Calculated properties

r²SCAN+D3(BJ) gives the neutral Na vacancy in Na3NbSe4 (I-43m, No. 217) (32-atom supercell, elemental reference states) (remark: doubtful: it includes the strain energy of another functional's geometry) a formation energy E_f of 3.08 eV.

r²SCAN+SOC predicts that a neutral B interstitial in Zr10Ga6C (P-31m) (34-atom cell, from the pure elements) (remark: doubtful: it includes the strain energy of another functional's geometry) has a formation energy E_f of -1.11 eV.

HSE06 predicts that substitutional Si on the Ga site in Mg9InGa2 (P4/mmm, No. 123) (1 of 8 replaced) has an energy of substitution of 0.51 eV.

r2SCAN predicts that Be2HgZnSe4 (Cm) has a cell length a of 13.15 angstrom, a length of lattice vector b of 3.893 angstrom, a unit-cell parameter c of 6.785 angstrom and a β (conventional cell) of 99.74 degrees.

PBEsol predicts that GaAl3Sb4 (Pmm2, No. 25) has a computed maximum bandgap in the neighbourhood of the Fermi energy of 0.725 eV and a computed HOMO-LUMO energy gap ΔEHL of 0.725 eV.

HSE06 gives a (001) surface slab of Ti4CSb2 (approximately 14 Å thick, indexed in the ordered unit cell, with Hf on the outermost Ti sites) a computed bandgap of 0.00 eV.

PBEsol predicts that substitutional N on the O site (3-fold site) in BaHfV2O8 (P-3m1, No. 164) (N doping level: 4.17%) has a total spin moment ms of the cell of 1 Bohr magnetons and a largest atomic spin magnetic moment of 0.530 Bohr magnetons.

r2SCAN gives S substituting for O (site 2 of 2) in Mg2VO3 (Immm) (1 in 18) a total spin moment ms of the cell of 0.000 Bohr magnetons and a largest atomic spin magnetic moment of 2.298 Bohr magnetons.

PET-OMat-S (machine-learned potential) gives substitutional Pt on the Si site in chalcopyrite MgSiAs2 (I-42d, No. 122) (1 of 16 replaced) an energy of substitution of 1.34 eV.

HSE06 predicts that the (010) facet of MnFe2Ga (Immm, No. 71) (6.0 Å slab) has a computed bandgap of 0.00 eV.

PBEsol predicts that a (10-11) surface slab of HfB2 (with a thickness of about 15 Å) has a cell length a of 3.127 angstrom, a length of lattice vector b of 8.768 angstrom, an avg. NN distance rNN of 2.010 angstrom and a geometric thickness (center to center of the outermost atoms) of 13.27 angstrom.

r2SCAN gives a neutral Pt vacancy (site 1 of 5) in VPt12Au3 (P4/mmm) (32-atom cell) a density of states within about 0.4 eV of the Fermi energy of 0.980 states/eV per atom.

GAM predicts that MgTiZn2 (P4/mmm) has a density of states within about 0.4 eV of the Fermi energy of 0.573 states/eV per atom.

r2SCAN gives In substituting for Ga (site 1 of 4) in Ga4AlP3As2 (R3m) (1 in 16) an energy of substitution of 0.54 eV.

PBEsol predicts that Y3RuNi2 (P4/mmm, No. 123) has a density of states within about 0.2 eV of the Fermi energy of 0.493 states/eV per atom, a VRH shear modulus G of 43.83 GPa, a Hill Young's modulus EH of 115.0 GPa, an elastic tensor component C11 of 184.4 GPa, an elastic tensor component C12 of 55.62 GPa and an elastic tensor component C13 of 69.36 GPa.

PBEsol predicts that Sc2Zn3Al (P6_3/mmc, No. 194) has a density of states within about 0.4 eV of the Fermi energy of 0.778 states/eV per atom, a VRH shear modulus G of 62.03 GPa, a Hill Young's modulus EH of 152.2 GPa, an elastic tensor component C11 of 174.3 GPa, an elastic tensor component C12 of 55.53 GPa and an elastic tensor component C13 of 48.94 GPa.

r²SCAN+rVV10 gives substitutional Ge on the S site (site 1 of 2) in TaS2 (R-3m, No. 166) (Ge doping level: 6.25%) a density of states within about 0.4 eV of the Fermi energy of 0.437 states/eV per atom.

HSE06 gives the neutral Se vacancy in CsMgAgSe2 (C2/m, No. 12) (30-atom supercell, elemental reference states) (remark: doubtful: it includes the strain energy of another functional's geometry) a formation energy E_f of 2.99 eV.

PBEsol predicts that Ti3Cu2Ga (P4/mmm, No. 123) has a density of states within about 0.4 eV of the Fermi energy of 1.015 states/eV per atom.

HSE06 gives Au9CuIn2 (P4/mmm, No. 123) a density of states within about 0.4 eV of the Fermi energy of 0.266 states/eV per atom.

PET-OMat-S (machine-learned potential) gives Ir4Cu3Pd (C222, No. 21) a bulk modulus B of 240 GPa.

HSE06 predicts that Li2AlBSe4 (C2, No. 5) has a V/N of 20.4 Å^3/atom.

OFR2 predicts that substitutional As on the Pt site in L12 PtNi3 (1 of 8 replaced) (remark: doubtful: the average over energy may be far from the value at the Fermi level itself, and can even change the other way) has a spin polarization near the Fermi level of -50.45 %.

r2SCAN predicts that the (010) facet of Cd2Hg3S3Se2 (Imm2, No. 44) (4.2 Å slab) has an ionization potential (IP) of 5.76 eV.

r²SCAN+D4 gives alpha-Mg2C3 a computed bandgap of 2.00 eV.

PBEsol predicts that Cu2GeTe3 (Imm2, No. 44) has a computed bandgap of 0.00 eV.

r2SCAN gives TaAg2Pt2 (Cm) a V/N of 16.2 Å^3/atom.

PBEsol predicts that the (10-10) facet of AuSn2Sb (R-3m, No. 166) (7.3 Å slab) has an avg. NN distance rNN of 2.785 angstrom, a film thickness (nucleus to nucleus) of 8.242 angstrom and a smallest interatomic separation of 2.728 angstrom.

SevenNet-l3i5+D3(BJ) (machine-learned potential) gives the (010) facet of Ca2CdSb2 (Pnma, No. 62) (9.2 Å slab) a surface energy σ of 0.89 J/m2.

HSE12s gives substitutional Hf on the Ti site (site 1 of 5) in TiAl (P3m1, No. 156) (1 of 20 replaced) a density of states within about 0.4 eV of the Fermi energy of 0.639 states/eV per atom.

HSE06 gives substitutional Sn on the Sb site in FrNa2SbS4 (I-42m, No. 121) (1 of 4 replaced) a computed maximum bandgap in the neighbourhood of the Fermi energy of 2.904 eV, a computed HOMO-LUMO energy gap ΔEHL of 0.000 eV, a total spin moment ms of the cell of 1 Bohr magnetons and a largest atomic spin magnetic moment of 0.150 Bohr magnetons.

r²SCAN+SOC gives Pt2AgGa2 (P4/mbm) a formation energy per atom of -0.49 eV/atom.